DFT results

## Hf₂S₃Se (space group No. 12)
AK13 results
remark: doubtful
electron effective mass: 0.60 mₑ